At the DFT-HSE06 level, an oxygen-for-carbon substitution adjacent to a boron-for-silicon substitution (OC–BSi) in 4H-SiC (P6_3mc, #186) shows a net magnetic moment of the defect with charge +1 of 0 Bohr magnetons and a net magnetic moment of the defect with charge 0 of 1 Bohr magnetons.

At the r2SCAN+rVV10 level, the (010) AlInBa2Se5 surface (Cmc2_1, #36) (terminated by Se over Se and Al) shows a surface energy σ of 0.57 J/m².

At the DFT-HSE06 level, the (112) MgAg2GeS4 surface (I-4, #82) (terminated by S over Ag2MgGe, from the bulk band edges) shows an ionisation energy of 7.50 eV.

According to r2SCAN+rVV10, CrSiTe3 (R-3) has a first-neighbor distance r(Si–Si) of 2.27 Å, a shortest Si–Te distance of 2.52 Å and a shortest Cr–Te distance of 2.78 Å.

According to DFT-r2SCAN, the (10-10) surface of YMgZn (P-62m) (ending in Mg over Zn and, on the other side, ending in YMgZn over Mg) has a surface energy γ̄ (mean of top and bottom surfaces) of 1.27 J/m² and a mean tensile surface stress τ (in-plane average) of 0.4 N/m.

At the DFT-HSE06 level, a niobium-for-zirconium substitution adjacent to a calcium-for-zirconium substitution (NbZr–CaZr) in monoclinic ZrO2 shows a pairing energy for Fermi level in the middle of the gap (isolated defects minus complex) of 0.56 eV and a pairing energy for Fermi level at the conduction band minimum (isolated defects minus complex) of -0.29 eV.

According to DFT-r2SCAN, the (110) In3Sr7O2 surface (Cmmm, #65) (terminated by a half layer of Sr over SrO, Sr and In) has a surface energy σ of 0.65 J/m².

According to DFT-HSE06, a random solid solution of MgZnO (63.1% Mg) (Fm-3m, #225) has a calculated electronic band gap of 4.54 eV.